Calculated properties

* gaseous GaF3(SMe2), name: (dimethyl sulfide)trifluorogallium: binary-encounter-Bethe (BEB) theory on G0W0 levels//ωB97X-D3(BJ) (remark: not checked against measurements) σ_ion (total, electron impact, 12 eV) 0.0526 Å², σ_ion (total, electron impact, 15 eV) 0.671 Å², σ_ion (total, electron impact, 20 eV) 3.51 Å², σ_ion (total, electron impact, 30 eV) 8.35 Å², σ_ion (total, electron impact, 50 eV) 13.2 Å², σ_ion (total, electron impact, 70 eV) 14.8 Å²
* gaseous BMe2(SiCl3), name: dimethyl(trichlorosilyl)borane: binary-encounter-Bethe (BEB) theory on G0W0 levels//ωB97X-D3(BJ) (remark: not checked against measurements) σ_ion (total, electron impact, 12 eV) 0.269 Å², σ_ion (total, electron impact, 15 eV) 2.54 Å², σ_ion (total, electron impact, 20 eV) 7.87 Å², σ_ion (total, electron impact, 30 eV) 15.1 Å², σ_ion (total, electron impact, 50 eV) 20.5 Å², σ_ion (total, electron impact, 70 eV) 21.4 Å²
* gaseous NiHCl, name: chlorohydridonickel: binary-encounter-Bethe (BEB) theory on Hartree-Fock orbitals with an ωB97M-V threshold (remark: not checked against measurements) σ_ion (total, electron impact, 12 eV) 0.135 Å², σ_ion (total, electron impact, 15 eV) 1.17 Å²
* gaseous SnCl(OEt), name: chloro(ethoxo)tin: binary-encounter-Bethe (BEB) theory on G0W0 levels//ωB97X-D3(BJ) (remark: not checked against measurements) σ_ion (total, electron impact, 12 eV) 0.668 Å², σ_ion (total, electron impact, 15 eV) 2.60 Å², σ_ion (total, electron impact, 20 eV) 6.21 Å², σ_ion (total, electron impact, 30 eV) 11.1 Å², σ_ion (total, electron impact, 50 eV) 14.8 Å², σ_ion (total, electron impact, 70 eV) 15.4 Å²
* gaseous ZrO(OH)2, name: dihydroxooxozirconium: binary-encounter-Bethe (BEB) theory on G0W0 levels//ωB97X-D3(BJ) (remark: not checked against measurements) σ_ion (total, electron impact, 12 eV) 0.296 Å², σ_ion (total, electron impact, 15 eV) 1.66 Å², σ_ion (total, electron impact, 20 eV) 3.86 Å², σ_ion (total, electron impact, 30 eV) 6.83 Å², σ_ion (total, electron impact, 50 eV) 9.63 Å², σ_ion (total, electron impact, 70 eV) 10.5 Å²
* gaseous Ti(O)H2, name: dihydridooxotitanium: binary-encounter-Bethe (BEB) theory on G0W0 levels//ωB97X-D3(BJ) (remark: not checked against measurements) σ_ion (total, electron impact, 12 eV) 0.223 Å², σ_ion (total, electron impact, 15 eV) 1.25 Å², σ_ion (total, electron impact, 20 eV) 2.83 Å², σ_ion (total, electron impact, 30 eV) 4.69 Å², σ_ion (total, electron impact, 50 eV) 6.09 Å², σ_ion (total, electron impact, 70 eV) 6.45 Å²
* gaseous C2H5Cl, name: chloroethane: binary-encounter-Bethe (BEB) theory on G0W0 levels//ωB97X-D3(BJ) (remark: not checked against measurements) σ_ion (total, electron impact, 12 eV) 0.176 Å², σ_ion (total, electron impact, 15 eV) 1.08 Å², σ_ion (total, electron impact, 20 eV) 3.24 Å², σ_ion (total, electron impact, 30 eV) 6.39 Å², σ_ion (total, electron impact, 50 eV) 8.92 Å², σ_ion (total, electron impact, 70 eV) 9.39 Å²
* gaseous CF3CF=CH2, name: 2,3,3,3-tetrafluoropropene: binary-encounter-Bethe (BEB) theory on G0W0 levels//ωB97X-D3(BJ) (remark: not checked against measurements) σ_ion (total, electron impact, 12 eV) 0.0570 Å², σ_ion (total, electron impact, 15 eV) 0.334 Å², σ_ion (total, electron impact, 20 eV) 1.56 Å², σ_ion (total, electron impact, 30 eV) 4.63 Å², σ_ion (total, electron impact, 50 eV) 8.05 Å², σ_ion (total, electron impact, 70 eV) 9.45 Å²
* gaseous MoF2Cl4, name: tetrachlorodifluoromolybdenum: binary-encounter-Bethe (BEB) theory on G0W0 levels//ωB97X-D3(BJ) (remark: not checked against measurements) σ_ion (total, electron impact, 12 eV) 0.0878 Å², σ_ion (total, electron impact, 15 eV) 2.12 Å², σ_ion (total, electron impact, 20 eV) 6.69 Å², σ_ion (total, electron impact, 30 eV) 13.1 Å², σ_ion (total, electron impact, 50 eV) 18.6 Å², σ_ion (total, electron impact, 70 eV) 19.9 Å²
* gaseous CS, name: carbon monosulfide: binary-encounter-Bethe (BEB) theory on Hartree-Fock orbitals with an ωB97M-V threshold (remark: not checked against measurements) σ_ion (total, electron impact, 12 eV) 0.0429 Å², σ_ion (total, electron impact, 15 eV) 0.768 Å², σ_ion (total, electron impact, 20 eV) 2.02 Å²